First-principles data

formula  symmetry  system  theory  remark  result
anatase IrO<sub>2</sub>  -  neutral Ir interstitial, 30-atom supercell  GGA-PBEsol  -  DOS within ~0.4 eV of E<sub>F</sub> 0.440 states/eV per atom
GeSiCSn  P3m1, No. 156  neutral Si interstitial, 36-atom supercell  AM05  -  DOS within ~0.4 eV of E<sub>F</sub> 0.158 states/eV per atom
Hf<sub>2</sub>MoSiC<sub>4</sub>  P3m1, No. 156  N-for-C substitution (next to 1 Hf and 3 Mo), 1 of 16 replaced  GGA-PBE  -  DOS within ~0.4 eV of E<sub>F</sub> 0.298 states/eV per atom
cubic Laves phase SrPd2  Fd-3m  Ba substituting for Sr, 25% Ba  LAK  -  DOS within ~0.4 eV of E<sub>F</sub> 0.351 states/eV per atom
Sn<sub>2</sub>Si<sub>4</sub>C<sub>5</sub>Ge  P3m1, No. 156  neutral vacancy on the Si sublattice (site 1 of 4), 36-atom supercell  DFT-LDA  -  DOS within ~0.4 eV of E<sub>F</sub> 0.060 states/eV per atom
ordered Hf<sub>0.5</sub>Ti<sub>0.5</sub>Si<sub>2</sub>  F222, No. 22  neutral vacancy on the Si sublattice (14-fold site), 36-atom supercell  r²SCAN  -  DOS within ~0.4 eV of E<sub>F</sub> 0.380 states/eV per atom
ordered Si<sub>0.5</sub>Ge<sub>0.3</sub>Sn<sub>0.2</sub>  R3m, No. 160  Mn-for-Si substitution (site 2 of 5), x_Mn = 6.67%  GGA-PBEsol  -  DOS within ~0.4 eV of E<sub>F</sub> 0.155 states/eV per atom; spin polarization around the Fermi energy 36.63 %; net magnetic moment of the simulation cell (spin only) 3.473 Bohr magnetons; largest single-site spin moment (m<sub>max</sub>) 3.452 Bohr magnetons
InLiO  P4/mmm  F substituting for O, 1 in 8  GGA-PBEsol  -  DOS within ~0.4 eV of E<sub>F</sub> 0.137 states/eV per atom
HfNi<sub>4</sub>P<sub>2</sub>  P4<sub>2</sub>/mnm, No. 136  -  DFT-LDA  -  DOS within ~0.4 eV of E<sub>F</sub> 0.673 states/eV per atom
HfC  I4/mmm, No. 139  +0.5% biaxial strain in the (001) plane  GGA-PBEsol  doubtful  DOS within ~0.4 eV of E<sub>F</sub> 0.142 states/eV per atom
ordered Hf<sub>0.5</sub>Ti<sub>0.5</sub>Si  Pmc2<sub>1</sub>, No. 26  Zr-for-Ti substitution, x_Zr = 25%  MS2  -  DOS within ~0.4 eV of E<sub>F</sub> 0.326 states/eV per atom
NbMo2ReS8  Pmm2, #25  -  r2SCAN+D3(BJ)  -  DOS within ~0.4 eV of E<sub>F</sub> 0.359 states/eV per atom
B2 ScAl  Pm-3m, No. 221  -  RPBE  -  DOS within ~0.4 eV of E<sub>F</sub> 0.500 states/eV per atom
GeBiTe<sub>2</sub>  R-3m, No. 166  neutral antisite Te on the Ge sublattice, 28-atom supercell  DFT-LDA  doubtful  DOS within ~0.4 eV of E<sub>F</sub> 0.498 states/eV per atom
TaWSe<sub>4</sub>  P-6m2, No. 187  -  DFT-LDA  -  DOS within ~0.4 eV of E<sub>F</sub> 0.376 states/eV per atom
VFeN2  P-4m2  Cr substituting for V, 1 in 8  GGA-PBEsol  -  DOS within ~0.4 eV of E<sub>F</sub> 0.813 states/eV per atom; spin polarization around the Fermi energy -2.08 %; largest single-site spin moment (m<sub>max</sub>) 1.057 Bohr magnetons